First-principles data

According to PBE0-D3(BJ)//ωB97X-D3(BJ), the reactant-side complex (gas-phase insertion, Nb(CH3)3Cl2 + SiCl2 → Nb(SiCl3)(CH3)3Cl) (S = 0) (remark: not checked against measurements) has an enthalpy at 298 K relative to the separated reactants of -30.3 kJ/mol.
At the PW6B95-D3(BJ)//ωB97X-D3(BJ) level, the reactant complex of the gas-phase protolysis Ru(acac)2(CO)2 + H2O2 → Ru(acac)(OOH)(CO)2 + Hacac (singlet; Hacac: acetylacetone (enol), acac: acetylacetonate) (remark: not checked against measurements) shows an enthalpy at 298 K relative to the separated reactants of -38.5 kJ/mol.
At the ωB97M-V//ωB97X-D3(BJ) level, the pre-reaction complex for the gas-phase abstraction reaction Hf(CH3O)4 + Cl → Hf(CH3O)3(HCHO) + HCl (total electron spin 1/2) (remark: not checked against measurements) shows an enthalpy at 298 K relative to the separated reactants of -86.1 kJ/mol.
According to r²SCAN-D4//ωB97X-D3(BJ), the reactant adduct in the vapor-phase ligand-exchange step YCl3 + SiH(CH3)3 → YHCl2 + SiCl(CH3)3 (S = 0) (remark: not checked against measurements) has an enthalpy at 298 K relative to the separated reactants of -65.9 kJ/mol.
According to PW6B95-D3(BJ)//ωB97X-D3(BJ), the reactant complex of the gas-phase ligand exchange SnH2(CH3)2 + BH3 → SnH3(CH3) + BH2CH3 (singlet) (remark: not checked against measurements) has an enthalpy at 298 K relative to the separated reactants of -76.9 kJ/mol.
According to ωB97M-V//ωB97X-D3(BJ), the reactant complex of the gas-phase ligand exchange PtF6 + Al(CH3)2Cl → PtClF5 + Al(CH3)2F (triplet) (remark: not checked against measurements; strong spin-orbit coupling is left out) has an enthalpy at 298 K relative to the separated reactants of -360.2 kJ/mol.
At the r²SCAN-D4//ωB97X-D3(BJ) level, the pre-reactive complex in the gas-phase reaction of MoBr4 with (CH3)2NNH2 forming Mo(CH3N(CH3)NH)Br3 and HBr (triplet multiplicity) (remark: not checked against measurements) shows an enthalpy at 298 K relative to the separated reactants of -89.3 kJ/mol.
At the PBE0-D3(BJ)//ωB97X-D3(BJ) level, an intermediate of the gas-phase oxidative addition NbCp(CO)3 + CH4 → NbH(CH3)Cp(CO)3 (singlet, containing both reactant and product bonds, off the reaction pathway) (remark: not checked against measurements) shows an enthalpy at 298 K relative to the separated reactants of -38.5 kJ/mol.